Within DFT-LDA, RuIr2Co in Pmmm (120° spin-spiral state) is found to have a net spin moment of 0.00 Bohr magnetons per atom.

MnBiO3 in Pm-3m was studied in DFT-LDA, where its net spin moment equals 0.74 Bohr magnetons per atom. As measured, MnBiO3 (phase not stated) has a saturation moment per atom of 0.72 μB (bulk, low temperature, per perovskite unit cell).

CrRh6Ag in P4/mmm was studied in AM05, where its net spin moment equals 0.05 Bohr magnetons per atom.

Within HSE12s, CdNi2 in Pnma (remark: doubtful: the cell isn't fully relaxed) is found to have a net spin moment of 0.67 Bohr magnetons per atom.

Ni8CuAu3 in P-6m2 (pressurized to 3 GPa) was studied in GAM (remark: doubtful), where its net spin moment equals 0.35 Bohr magnetons per atom.

Within AM05, Co2PdNi4 in I4mm is found to have a net spin moment of 0.89 Bohr magnetons per atom.

Within AM05, TiMnPtZn in I-4m2 is found to have a net spin moment of 0.00 Bohr magnetons per atom.

Within r2SCAN meta-GGA, Mo2InGaO8 in Imm2 (at 7.5 GPa) is found to have a net spin moment of 0.17 Bohr magnetons per atom.

Within r2SCAN meta-GGA, La2FeTe in R-3m is found to have a net spin moment of 0.19 Bohr magnetons per atom.

Within PBEsol+SOC, UAg2Si2 in I4/mmm is found to have a net spin moment of 0.00 Bohr magnetons per atom.

Within r2SCAN meta-GGA, IrCo6Ni5 in Cmmm (+1.5% [001] uniaxial strain) is found to have a net spin moment of 1.31 Bohr magnetons per atom.

Cu3Au-type VPt3 was studied in vdW-DF-cx (remark: doubtful), where its net spin moment equals 0.31 Bohr magnetons per atom. When it is measured, the saturation moment per atom is 0.0253 μB (Cu3Au type, atomically ordered).

TiCo3Ni2 in Amm2 was studied in r2SCAN meta-GGA (remark: doubtful), where its net spin moment equals 0.83 Bohr magnetons per atom.

Mg2In3MnS8 in R-3m (pressurized to 1.5 GPa) was studied in PBEsol+SOC, where its net spin moment equals 0.29 Bohr magnetons per atom.

Within r2SCAN50, MoPF6 in R-3 is found to have a net spin moment of 0.38 Bohr magnetons per atom.

FeB in Cmcm (+1.5% strain along [010], no Poisson relaxation) was studied in TPSS, where its net spin moment equals 0.76 Bohr magnetons per atom. Measurements on unstrained FeB (FeB type, Pnma) find a saturation moment per atom of 0.56 μB (bulk magnetic measurements).

Within MS1, Cd3MnS3Se in Amm2 is found to have a net spin moment of 0.62 Bohr magnetons per atom.

Mo3Co3Ru2 in Pmm2 was studied in HSE06 hybrid DFT, where its net spin moment equals 0.84 Bohr magnetons per atom.

Within HSE06 hybrid DFT, C38-type MnAlGe (-2.25% biaxial strain in (001), no Poisson relaxation) is found to have a net spin moment of 0.94 Bohr magnetons per atom. Experiment gives unstrained MnAlGe (Cu2Sb type, P4/nmm) a saturation moment per atom of 0.567 μB.

Co4Pd3Ni3 in P3m1 (+1% [11-20] uniaxial strain) was studied in HISS, where its net spin moment equals 1.22 Bohr magnetons per atom.

BeFe2Si in P4/mmm was studied in r2SCAN+SOC, where its net spin moment equals 0.33 Bohr magnetons per atom.

LaMn2Si2C in P4/mmm (spins alternating (001) planes) was studied in DFT (PBEsol), where its net spin moment equals 0.00 Bohr magnetons per atom.

Mg2MnCl6 in C2/m (↑↓↑↓ spin stacking of (110) planes) was studied in r2SCAN+rVV10, where its net spin moment equals 0.00 Bohr magnetons per atom.

Co3Ga in Fm-3m was studied in r2SCAN meta-GGA, where its net spin moment equals 1.25 Bohr magnetons per atom.